Calculated properties

crystal & symmetry & case & theory & remark & result \\
\hline
amorphous In-Zn oxide (In:Zn = 5:1) & - & O atom (bonded to 3 In; 2.45 Å from the defect) at an O vacancy (charge 0; the missing O was bonded to 4 In; nearest metals In at 1.8 Å, In at 2.0 Å, In at 2.8 Å, In at 2.8 Å and In at 3.7 Å) & DFT-r2SCAN & not checked against measurements; a learned potential made the glass; the structure isn't a minimum in HSE06; it may ionize in a larger cell; includes a lasting rearrangement of the glass; with the core hole its sign may differ & O 1s binding energy shift in the initial-state approximation, relative to the O mean in the pristine film -0.06 eV; change in the atom's initial-state O 1s binding energy on introducing the defect -0.10 eV \\
nickel–barium neutral-atom pair in isolation & - & lowest state found, referenced to the free atoms & scalar-relativistic PBE0 & not checked against measurements & interatomic potential at 1.3 Å 33.65 eV; interatomic potential at 1.4 Å 20.20 eV; interatomic potential at 1.5 Å 11.64 eV; interatomic potential at 1.6 Å 6.235 eV; interatomic potential at 1.8 Å 0.842 eV; interatomic potential at 2 Å -1.008 eV \\
α-quartz SiO2 & P3221 & F on O's site next to interstitial H, charge +1, spin 1/2, about C1 symmetry, nucleus: O with 2 Si at 1.61 to 1.62 Å, 2.48 Å from the atom with the most spin & PBEsol on HSE06 geometries & this charge is never the stable one & ¹⁷O hyperfine coupling (A$_{xx}$ + A$_{yy}$ + A$_{zz}$)/3 -13.9 MHz; anisotropic ¹⁷O hyperfine coupling constant b (A∥ = a + 2b) -3.05 MHz; eQV_zz/h at the ¹⁷O nucleus -5.05 MHz; ∫(ρ↑ − ρ↓) dV over the atom's Voronoi cell 0.018 electrons \\
clean ruthenium (0001) surface & - & reaction [C2H5O]* + Ru(chd)(CO)3 → [C2H5O]Ru(chd)(CO)2* + CO (Ru(chd)(CO)3 = tricarbonyl(1,3-cyclohexadiene)ruthenium) at a full inhibitor layer of ethanol (bound by EtOH → C2H5O* + ½ H2; 5.7 per nm²), 1.57 nm² supercell & r²SCAN+rVV10 & - & Bader charge on the reacting O atom in the transition state -1.11 e; Bader charge on the reacting Ru atom in the transition state 0.76 e; Bader charge on the reacting C atom in the transition state 0.80 e \\
aq. H$_{2}$O$_{2}$ oxidation of Ga(OH)$_{2}$(H$_{2}$O)-AsH$_{2}$ (Ga-As bond, GaAs cluster model) & - & reactants plus 3 explicit H2O, etchant conc. 1 M, multistep oxidative route & LC-ωPBE-D3(BJ)/SMD//B3LYP-D4 & this method missed its lab check; includes the metal's uptake of water; the metal may hold too few waters & Gibbs free energy of the reactant complex relative to the separated reactants at 25 °C -3.2 kJ/mol; Gibbs energy of the first transition state relative to the separated reactants (As-O forms, O-O breaks and 2 H transfers, 25 °C) 132.2 kJ/mol; Gibbs energy of the first intermediate relative to the separated reactants (with the bond whole and no new group other than water on the metal after the oxidant has split, 25 °C) -263.2 kJ/mol; TS2 free energy vs. free reactants (2 H transfers, 25 °C) -264.0 kJ/mol; Gibbs energy of the second intermediate relative to the separated reactants (with the bond whole and no new group other than water on the metal after the oxidant has split, 25 °C) -287.8 kJ/mol; Gibbs energy of the third transition state relative to the separated reactants (Ga-O forms and Ga-As breaks, 25 °C) -261.8 kJ/mol \\
Cu & Fm$\bar{3}$m & H_i at the 1/2⟨110⟩ 60° dislocation, 1/2⟨110⟩(111) slip system, dislocation line along ⟨110⟩, one defect every 7.6 Å along the dislocation & r²SCAN on PBEsol geometries & this method missed its lab check & binding energy to the dislocation (positive = attractive) 0.13 eV \\
amorphous ternary oxide containing indium and zinc in a mole ratio of 1 to 1 & - & O atom (bonded to 3 In and 1 Zn at 1.98 to 2.34 Å), defect-free, melt-quenched sample 4 & DFT-r2SCAN & such values missed their lab check; a learned potential made the glass & nuclear quadrupole coupling constant C_Q of ¹⁷O 2.81 MHz; η$_{Q}$ 0.52 \\
gas-phase reaction MoCl$_{5}$(OH)⁻ → MoCl$_{4}$(OH) + Cl⁻ & - & - & ωB97M-V//ωB97X-D3(BJ) & not checked against measurements; far from the other functionals & reaction energy for dissociation at 0 K 2.33 eV \\
free-standing α-Ga$_{2}$O$_{3}$(11$\bar{2}$0) thin film (corundum, R$\bar{3}$c, 6 cation layers) & - & indices in the a, b, c = 5.0, 5.0, 13.4 Å setting, adsorbate-free & r²SCAN+rVV10 & not checked against measurements & surface stress component parallel to the 5.33 Å lattice vector (positive = tensile) 1.43 N/m; transverse surface stress (90° to the 5.33 Å cell axis, tensile > 0) 3.86 N/m; shear surface stress abs(f$_{12}$) (axis 1 along the 5.33 Å lattice vector) 1.15 N/m \\
MoP & P$\bar{6}$m2 & isolated 1.13 nm thick (11$\bar{2}$0) slab, 7-atomic-layer-thick film & DFT-r2SCAN & magnetic here, unlike the bulk, perhaps spuriously; functionals differ widely on its moments & Fermi-level DOS per atom 0.407 states/(eV atom) \\
LiCu$_{2}$Si & Fm$\bar{3}$m & - & RPBE & not checked against measurements & resistivity–mean free path product, constant-λ approximation 9.38 ×10⁻¹⁶ Ω m² \\
RbCu$_{4}$Se$_{3}$ & P4/mmm & structure optimized with r2SCAN & DFT-PBEsol & - & Sharvin conductance per unit area through the (001) plane 0.0804 ×10¹⁵ S/m²; Sharvin conductance per unit area through the (100) plane 0.280 ×10¹⁵ S/m²; Sharvin conductance per unit area through the (110) plane 0.263 ×10¹⁵ S/m²; Sharvin conductance per unit area through the (101) plane 0.264 ×10¹⁵ S/m²; Sharvin conductance per unit area through the (111) plane 0.256 ×10¹⁵ S/m² \\
product complex of the gas-phase ligand exchange Al(CH3CH(CH3)O)(CH3)2 + Si2H6 → AlH(CH3)2 + CH3CH(CH3)OSiH2SiH3 & - & multiplicity = 1 & ωB97X-D3(BJ) & - & length of the Al–O bond that is cleaved in the reaction 1.95 Å; Al–O Mayer BO (bond cleaved in the reaction) 0.45; length of the Si–H bond that is cleaved in the reaction 2.43 Å; Si–H Mayer BO (bond cleaved in the reaction) 0.11; aluminum–hydrogen distance for the bond that the reaction forms 1.63 Å; Mayer bond order of the Al–H bond formed in the reaction 0.77 \\
wurtzite GaN & - & vacant gallium site adjacent to iron replacing gallium, defect charge -3, electron spin 5/2, point symmetry ~C1 & DFT-HSE06 & - & total spin population on the Fe atoms 4.07 electrons; total spin population on the Ga atoms 0.11 electrons; total spin population on the N atoms 0.82 electrons \\
S_Ni at the (011) twin boundary of MnP-type NiSi & - & solute replacing Ni at 2.8 Å from the GB plane, coverage of 1 atom per 0.66 nm² & DFT-r2SCAN & not checked against measurements & solute segregation energy, referenced to a substitutional site in bulk NiSi (negative values favour segregation) -0.27 eV \\
low-density a-InGaZnO$_{4}$ model with ρ = 5.53 g·cm⁻³ & - & O atom (neighbours Ga at 1.82 Å (which has 4 O), Zn at 1.94 Å (4 O), In at 2.13 Å (4 O); 2.93 Å from the defect) at an O vacancy holding one H (charge -1; as H on metal; the missing O was bonded to 1 In and 2 Ga; nearest metals Ga at 1.6 Å, In at 2.1 Å, Ga at 2.5 Å, Zn at 3.4 Å and In at 3.5 Å) & DFT-r2SCAN & not checked against measurements; a learned potential made the glass; metals trap two of the electrons, and in HSE06 such forms are almost never as stable as charge +1; includes a lasting rearrangement of the glass; without the cell's charged background, about 0.2 eV higher per unit of positive charge; with the core hole its sign may differ & O 1s binding energy shift in the initial-state approximation, relative to the O mean in the pristine film -0.02 eV; change in the atom's initial-state O 1s binding energy on introducing the defect -1.17 eV \\
gaseous GeMe3(NHtBu) & - & - & PBE0-D3(BJ) & - & shortest Ge-C bond in the coordination sphere of the central atom 1.947 Å; longest Ge-C bond length, centre to ligand 1.957 Å; central-atom-to-ligand Ge-N distance 1.846 Å; intrinsic atomic orbital (IAO) charge of the central Ge atom 1.11 e; Bader partial charge on the Ge centre 1.76 e \\
breaking of the silicon–silicon bond in Si(SiH$_{3}$)(OH)$_{2}$-SiH$_{3}$ (a molecular model of silicon) by the F⁻ anion with the NH$_{4}$⁺ cation in water & - & 3 additional explicit water molecules, 1 M preassociated etchant, alternative associative pathway, not the lowest path found & r²SCAN-D4/SMD//B3LYP-D4 & this method missed its lab check & overall free-energy barrier ΔG‡ (25 °C, largest climb from the reactants or any earlier minimum) 48.5 kJ/mol \\
thermal ALD of NbSi2 on Si-terminated NbSi2(10-12) from NbI5, then SiH4 & - & doses: 10 Pa for 2 s then 100 Pa for 10 s, with 5 s purges & a mean-field microkinetic model on optB88-vdW//rev-vdW-DF2 (worse than guessing on published processes) & this model missed its lab check; saturation is unsure, as dense layers rebuild the surface; etching; that may be false, as this functional puts deposition too far uphill; the amount may depend on the film's assumed reach & net growth per cycle (GPC) of Nb at 300 °C -5.0 atoms/nm²; net growth per cycle (GPC) of Si at 300 °C -10 atoms/nm²; net growth per cycle (GPC) of Nb at 400 °C -5.0 atoms/nm²; net growth per cycle (GPC) of Si at 400 °C -10 atoms/nm² \\
aqueous cleavage of the Si-O bond of Si(CH=CH2)(OH)2-OSiH3 (a cluster model of a low-k film or a silane's monolayer) by H3PO4 & - & extra explicit waters: 3, etchant: 1 M, mechanism: associative & PBE0-D3(BJ)/SMD//B3LYP-D4 & this method missed its lab check & Gibbs free energy of the reactant complex relative to the separated reactants at 25 °C 12.9 kJ/mol; Gibbs energy of activation Δ‡G for TS1 measured from the isolated reactants (formation of the Si-O bond, 25 °C) 55.2 kJ/mol; free energy of intermediate 1 (adduct) at 25 °C with respect to the separated reactants 50.7 kJ/mol; relative Gibbs energy of TS2 (hydrogen transfer, 25 °C, separated reactants as zero) 78.8 kJ/mol; free energy of intermediate 2 (an adduct) with respect to the isolated reactants at 25 °C 67.1 kJ/mol; product-complex free energy at 25 °C, referenced to the free reactants 14.1 kJ/mol \\
gas-phase proton-transfer reaction GeCl$_{4}$ + HI → GeCl$_{3}$I + HCl & - & - & transition-state theory with Eckart tunneling on ωB97M-V//ωB97X-D3(BJ) & this method missed its lab check on rates & decadic logarithm of the reaction rate constant in cm³ per molecule per second at 100 °C in the high-pressure limit -33.4; decadic logarithm of the reaction rate constant in cm³ per molecule per second at 200 °C in the high-pressure limit -29.1; decadic logarithm of the reaction rate constant in cm³ per molecule per second at 300 °C in the high-pressure limit -26.2; decadic logarithm of the reaction rate constant in cm³ per molecule per second at 400 °C in the high-pressure limit -24.1 \\
gas-phase dissociation TiF(NMe2) → Ti(NMe2) + F & - & - & B2GP-PLYP-D3(BJ)//ωB97X-D3(BJ) & not checked against measurements; a ground state's spin is unsure & BDE(0 K) 6.56 eV \\
diamond cubic Si & Fd-3m & Cu on Si's site, charge +1, spin 1, about C3v symmetry, nucleus: Cu with 4 Si at 2.35 to 2.42 Å, part of the defect and with the most spin & DD-PBE0 on HSE06 geometries & transition-metal guests' couplings missed their lab check; the ground state is unsure; much of the isotropic part may be the PAW potential's error; the orbital term is left out, and may be large & ⁶³Cu isotropic hyperfine constant -42.9 MHz \\
free pair of neutral iridium atoms & - & lowest state found, referenced to the free atoms & scalar-relativistic LDA & not checked against measurements; lacks spin-orbit coupling, which matters here & interatomic potential at 1.8 Å -2.317 eV; interatomic potential at 2 Å -5.601 eV; interatomic potential at 2.2 Å -6.262 eV \\